{"compound": "NaSrCu2P2", "space_group": "No. 58", "method": "r²SCAN", "density [g/cm³]": 4.19, "energy above competing phases [meV/atom]": 10, "cohesive energy [eV/atom]": 3.58, "states at Fermi level [per eV per atom]": 0.20}
{"compound": "CaHBO3", "space_group": "No. 4", "method": "r2SCAN+rVV10", "density [g/cm³]": 2.62, "energy above competing phases [meV/atom]": 9, "cohesive energy [eV/atom]": 5.84}
{"compound": "CsCa2V3O10", "space_group": "No. 123", "method": "r²SCAN", "density [g/cm³]": 4.35, "energy above competing phases [meV/atom]": 118, "cohesive energy [eV/atom]": 5.71}
{"compound": "Cs2VOF5", "space_group": "No. 107", "method": "r²SCAN", "density [g/cm³]": 3.92, "energy above competing phases [meV/atom]": -50, "cohesive energy [eV/atom]": 4.55}
{"compound": "WI2F6", "space_group": "Fmmm", "method": "optB86b-vdW", "density [g/cm³]": 4.80, "states at Fermi level [per eV per atom]": 0.187}
{"compound": "BaCuSi2As3", "space_group": "No. 11", "method": "r2SCAN+rVV10", "density [g/cm³]": 5.03, "energy above competing phases [meV/atom]": 5, "cohesive energy [eV/atom]": 4.11}
{"compound": "K4PtH6", "space_group": "No. 166", "method": "r²SCAN", "density [g/cm³]": 2.09, "cohesive energy [eV/atom]": 2.45, "states at Fermi level [per eV per atom]": 0.173}
{"compound": "Cs3Lu3Hf2S10", "space_group": "Cm", "method": "r2SCAN+rVV10", "density [g/cm³]": 5.14, "energy above competing phases [meV/atom]": -30, "cohesive energy [eV/atom]": 5.41}
{"compound": "PtBiSb", "space_group": "No. 198", "method": "r²SCAN", "density [g/cm³]": 11.94, "energy above competing phases [meV/atom]": 12, "cohesive energy [eV/atom]": 3.89, "states at Fermi level [per eV per atom]": 0.18}
{"compound": "TcSi2", "space_group": "No. 139", "method": "GGA-PBE", "density [g/cm³]": 6.48, "energy above competing phases [meV/atom]": 134, "cohesive energy [eV/atom]": 5.72, "states at Fermi level [per eV per atom]": 0.51}
{"compound": "ZrRuSi", "space_group": "No. 189", "method": "r²SCAN", "density [g/cm³]": 7.69, "energy above competing phases [meV/atom]": 10, "cohesive energy [eV/atom]": 6.54, "states at Fermi level [per eV per atom]": 0.43}
{"compound": "Ca2PdAs", "space_group": "Fm-3m", "method": "r²SCAN", "density [g/cm³]": 4.92, "energy above competing phases [meV/atom]": 196, "cohesive energy [eV/atom]": 3.72, "states at Fermi level [per eV per atom]": 0.28}
{"compound": "V2BeC2", "space_group": "No. 164", "method": "r²SCAN", "density [g/cm³]": 5.05, "cohesive energy [eV/atom]": 6.14, "states at Fermi level [per eV per atom]": 0.42}
{"compound": "AuGa2Al3", "space_group": "No. 63", "method": "GGA-PBEsol", "density [g/cm³]": 6.49, "states at Fermi level [per eV per atom]": 0.31}
{"compound": "tetragonal BiCoO3", "space_group": "P4mm", "method": "r2SCAN+U", "density [g/cm³]": 7.95, "energy above competing phases [meV/atom]": 42}
{"compound": "Tl2(OH)Br", "space_group": "P21/m", "method": "r2SCAN+rVV10", "density [g/cm³]": 7.57, "energy above competing phases [meV/atom]": 18, "cohesive energy [eV/atom]": 3.17}
{"compound": "HfMoSi", "space_group": "No. 189", "method": "r²SCAN", "density [g/cm³]": 10.18, "energy above competing phases [meV/atom]": 81, "cohesive energy [eV/atom]": 6.21, "states at Fermi level [per eV per atom]": 0.79}
{"compound": "LiSn", "space_group": "No. 221", "method": "r²SCAN", "density [g/cm³]": 5.20, "cohesive energy [eV/atom]": 2.72, "states at Fermi level [per eV per atom]": 0.30}
{"compound": "ZrRh3B", "space_group": "No. 221", "method": "r²SCAN", "density [g/cm³]": 9.82, "energy above competing phases [meV/atom]": 36, "cohesive energy [eV/atom]": 6.44, "states at Fermi level [per eV per atom]": 0.02}
{"compound": "ScVN2", "space_group": "P63/mmc", "method": "r²SCAN", "density [g/cm³]": 5.31, "energy above competing phases [meV/atom]": 70, "cohesive energy [eV/atom]": 6.27}
{"compound": "YGaH", "space_group": "No. 63", "method": "r²SCAN", "density [g/cm³]": 5.59, "energy above competing phases [meV/atom]": 40, "states at Fermi level [per eV per atom]": 0.32}
{"compound": "Ca6HgSI6Cl6", "space_group": "R-3", "method": "r²SCAN", "density [g/cm³]": 3.69, "energy above competing phases [meV/atom]": 61, "cohesive energy [eV/atom]": 3.60}
{"compound": "NaAlSiO4", "space_group": "No. 9", "experiment": "NaAlSiO4 (nephelite, P63): density = 2.61 g/cm³ (specific gravity)", "method": "r²SCAN", "density [g/cm³]": 2.59, "cohesive energy [eV/atom]": 5.93}
{"compound": "Na3Sc(BO3)2", "space_group": "No. 147", "method": "r²SCAN", "density [g/cm³]": 2.78, "energy above competing phases [meV/atom]": 15, "cohesive energy [eV/atom]": 5.72}
{"compound": "YbCuSn", "space_group": "No. 186", "method": "r²SCAN", "density [g/cm³]": 9.14, "energy above competing phases [meV/atom]": 28, "cohesive energy [eV/atom]": 3.59, "states at Fermi level [per eV per atom]": 1.67}
{"compound": "BaMg2In2", "space_group": "I4/mmm", "method": "r²SCAN", "density [g/cm³]": 4.61, "energy above competing phases [meV/atom]": -22, "cohesive energy [eV/atom]": 2.47, "states at Fermi level [per eV per atom]": 0.44}
{"compound": "Na3TmHg2Pb2", "space_group": "No. 160", "method": "r²SCAN", "density [g/cm³]": 8.61, "energy above competing phases [meV/atom]": 37, "states at Fermi level [per eV per atom]": 0.43}
{"compound": "MoTc3AlB4", "space_group": "No. 25", "method": "HSE", "density [g/cm³]": 8.34}
{"compound": "rubidium perrhenate", "space_group": "No. 121", "experiment": "RbReO4 (H0_4, I41/a): density = 4.99 g/cm³", "method": "r²SCAN", "density [g/cm³]": 4.29, "energy above competing phases [meV/atom]": 43}
{"compound": "Hf2TiSiO8", "space_group": "No. 82", "method": "r2SCAN+rVV10", "density [g/cm³]": 7.68, "energy above competing phases [meV/atom]": 29, "cohesive energy [eV/atom]": 7.36}
{"compound": "CdTh(PO4)2", "space_group": "No. 2", "method": "r²SCAN", "density [g/cm³]": 6.25, "energy above competing phases [meV/atom]": -26, "cohesive energy [eV/atom]": 5.84}
{"compound": "Mg6Ga2Sn", "space_group": "No. 189", "method": "r²SCAN", "density [g/cm³]": 3.44, "cohesive energy [eV/atom]": 2.24, "states at Fermi level [per eV per atom]": 0.35}